First-principles data

Within r²SCAN+rVV10, Al1 Na1 Po2 [I4/mcm] is found to have an E_form of -0.6 eV atom⁻¹.
SrPd2SnP [P4/nmm] was studied in r2SCAN, where its unscreened intraband plasma energy equals 4.92 eV, its lowest bare plasma energy over all polarisations equals 4.53 eV, its lowest plasmon energy equals 13.29 eV, its plasmonic quality factor −ε_1/ε_2 at 633 nm equals 0.74, its solar energy absorption of an opaque layer equals 39 % and its T_lum (film thickness 10 nm) equals 47 %.
Al3 Cu2 Ir1 Zr3 [P-62m] was studied in r2SCAN, where its stiffness coefficient c11 equals 225 GPa, its stiffness coefficient c12 equals 85.2 GPa, its stiffness coefficient c13 equals 117 GPa, its stiffness coefficient c33 equals 194 GPa and its stiffness coefficient c44 equals 101 GPa.
Within r2SCAN, Hf6 In1 Sb2 [P-62m] is found to have an unscreened intraband plasma energy of 2.28 eV, a lowest bare plasma energy over all polarisations of 1.50 eV, a lowest plasmon energy of 17.39 eV, a plasmonic quality factor −ε_1/ε_2 at 633 nm of 0.01, a solar energy absorption of an opaque layer of 45 % and a T_lum (film thickness 10 nm) of 22 %.
Within r²SCAN shifted to the HSE06 gap, O4 Po1 Sr2 [Pbam] is found to have an a-axis refractive index at 589 nm of 2.22, a RI at 589 nm (along b) of 2.21 and a n_c(589 nm) of 2.33.
Ag4 F3 S2 [C2/c] was studied in r2SCAN, where its avg. Bader vol. (Ag) equals 16.9 Å³, its avg. Bader vol. (S) equals 19.3 Å³ and its avg. Bader vol. (F) equals 12.5 Å³.
Within r2SCAN, Cu1 In2 Ni1 Rh4 [P4/mmm] is found to have a V_zz at the Cu nucleus of 0.28 ×10²¹ V/m², an electric field gradient asymmetry η at the copper nucleus of 0.00, a Cu NQCC (absolute value) of 1.48 MHz and a highest nuclear quadrupole resonance frequency of copper of 0.740 MHz.
half-Heusler HoPtBi was studied in r2SCAN, where its incompressibility equals 101 GPa.
Within r2SCAN, Ga2 Mg3 Zn7 [R-3m] is found to have a reflectance at a wavelength of 450 nm of 81 %, a reflectance at a wavelength of 550 nm of 79 %, a reflectance at a wavelength of 633 nm of 79 % and a reflectance at a wavelength of 650 nm of 79 %.
Al3 Zn1 Zr12 [P4/mmm] was studied in r2SCAN, where its reflectance at a wavelength of 450 nm equals 56 %, its reflectance at a wavelength of 550 nm equals 56 %, its reflectance at a wavelength of 633 nm equals 56 % and its reflectance at a wavelength of 650 nm equals 57 %.
Within r2SCAN, Nb1 Ti2 Zn2 [P-1] is found to have a bare plasma frequency ω_pl of 2.59 eV, an rms band velocity at the Fermi level of 2.26 ×10⁵ m/s, a ρλ of 18.0 ×10⁻¹⁶ Ω m², a minimum unscreened plasma frequency of 2.24 eV, a maximum plasma frequency of 3.01 eV and a product of resistivity and electron mean free path along the most favourable axis of 14.4 ×10⁻¹⁶ Ω m².
Within r2SCAN, Ga2 Rh1 Sc3 [P4/mmm] is found to have a hyperbolic bandwidth of 0.00 eV and an avg. Im ε_inter for λ from 800 to 2500 nm of 28.
Within r2SCAN, Cu1 Sr1 Zn3 [Cmcm] is found to have a density of states at the Fermi level of 0.52 per eV per atom.
Within r2SCAN, Cl1 Gd1 O4 S1 [P21/c] is found to have a magnetization M of 0.0 μB/atom.
Within r2SCAN, NiIr3 [I4/mmm] is found to have an interband contribution to ε_2 at 0.5 eV of 117, an interband contribution to ε_2 at 0.75 eV of 92, an interband contribution to ε_2 at 1 eV of 75, an interband contribution to ε_2 at 1.25 eV of 74, an interband contribution to ε_2 at 1.5 eV of 60 and an interband contribution to ε_2 at 2 eV of 41.
Within r²SCAN+rVV10, Ag1 Se1 Te1 [R3m] is found to have a density of states at the Fermi level of 0.45 per eV per atom.
Within HSE06, Ni1 O4 Te1 [Imma] is found to have a largest magnitude of the magnetisation integrated over one Ni-centred atomic sphere of 1.70 Bohr magnetons.
C16H19N2Sb [P-1] was studied in r²SCAN+rVV10, where its Sb 5s electron count per atom (filled states) equals 1.5, its occupied Sb 5s band center relative to the valence band maximum equals -7.54 eV, its Sb 5p electron count per atom (filled states) equals 2.0 and its occupied Sb 5p band center relative to the valence band maximum equals -3.73 eV.
Co2 Pd1 S12 Ta4 [C2/m] was studied in r²SCAN+rVV10, where its average Bader charge of Co equals 0.43 e, its average Bader charge of Pd equals 0.28 e, its average Bader charge of Ta equals 2.01 e and its average Bader charge of S equals -0.77 e.
AgCoO2 (silver cobaltite) [P63/mmc] was studied in r²SCAN+U, where its stiffness coefficient c11 equals 320 GPa, its stiffness coefficient c12 equals 98.2 GPa, its stiffness coefficient c13 equals 104 GPa, its stiffness coefficient c33 equals 464 GPa and its stiffness coefficient c44 equals 18.2 GPa.
Within r2SCAN, Cr2 K3 Mn1 S6 [C2/m] is found to have an electron effective mass of 1.60 m_e.
Br6 Ni1 Rb1 Rh1 [P312] was studied in r²SCAN+U+rVV10, where its electron effective mass equals 6.60 m_e.
Ag4 Ca1 F7 [P-1] was studied in r2SCAN, where its average Bader charge of Ag equals 0.88 e, its average Bader charge of Ca equals 1.66 e and its average Bader charge of F equals -0.74 e.
Within r2SCAN, Bi2 Nb1 Zr8 [C2/m] is found to have an elastic shear modulus of 23.6 GPa, a tensile modulus of 65.5 GPa, a Poisson coefficient of 0.39, a ρ of 8.18 g/cc, a bulk modulus of 98.0 GPa and a universal anisotropic index of 13.